{"compound": "La2Rh3Al", "space_group": "R-3m", "method": "LAK", "remark": "doubtful: it includes the strain energy of another functional's geometry", "ΔEf [eV/atom]": -0.86}
{"compound": "MgCdBe4Te6", "space_group": "P3m1", "method": "r²SCAN", "ΔEf [eV/atom]": -0.50}
{"compound": "BaPd2Sn", "space_group": "R-3m", "method": "SCAN+rVV10", "ΔEf [eV/atom]": -0.76}
{"compound": "lithium indium sulfide (LiInS2)", "space_group": "R3m", "method": "r²SCAN", "ΔEf [eV/atom]": -1.06}